1. post-perovskite MgSiO3, point defect Ni_{Mg}, substituted fraction x = 1/10: PBEsol computed energy gap between occupied and unoccupied states 1.584 eV
2. monoclinic Ti3In2Se6 in C2/m, #12, (010) facet, 16.0 Å thick: PBEsol density of states within about 0.2 eV of the Fermi energy 0.516 states/eV per atom
3. LiGaSi2O6 clinopyroxene in C2/c, #15: MACE-MPA-0 (machine-learned potential) E_form -2.64 eV per atom
4. 1T-SiTe2 in P-3m1, C substituting for Si, 1 in 9: HSE06+D3(BJ) density of states within about 0.4 eV of the Fermi energy 0.306 states/eV per atom
5. tetragonal Pd3Au4Bi in I4/mmm, #139, neutral point defect V_{Bi}, periodic cell with 32 atoms: r2SCAN density of states within about 0.4 eV of the Fermi energy 0.473 states/eV per atom
6. B2 NiMn, point defect Si_{Ni}, substituted fraction x = 1/16: r2SCAN density of states within about 0.4 eV of the Fermi energy 0.507 states/eV per atom, spin polarisation in the vicinity of the Fermi level -38.97 %, cell spin magnetic moment 75.01 Bohr magnetons, largest on-site spin moment 3.871 Bohr magnetons
7. chalcopyrite CuBS2, point defect Hg_{B}, substituted fraction x = 1/10: LDA (remark: doubtful: it includes the strain energy of another functional's geometry) ΔE_sub 2.19 eV
8. λ-MnO2, (001) facet, 8.0 Å thick: N12-SX (remark: not the ground state) electron affinity χ 5.34 eV; vs experiment: MnO2 (β, P42/mnm): electron affinity 5.29 eV (pyrolytic, n-type, high vacuum after heat treatment)
9. cubic Ba6HfO8 in Fm-3m, #225, neutral point defect Ba_{i}, periodic cell with 30 atoms: HSE06 computed max. energy gap near E_F 2.631 eV, computed energy gap between occupied and unoccupied states 0.000 eV
10. cubic HfRhPdSn in F-43m, #216, (110) facet, 6.9 Å thick: PET-OMAD-S (machine-learned potential) surface energy per unit area 1.30 J m-2
11. trigonal PbHgSSe in P3m1, #156, point defect Sb_{Pb}, 25% Sb-doped: HSE06 computed max. energy gap near E_F 1.127 eV, computed energy gap between occupied and unoccupied states 0.000 eV
12. trigonal MgZn2O3 in P-3m1, #164, (11-20) facet, 9.0 Å thick: PBEsol E_vac − E_VBM 4.96 eV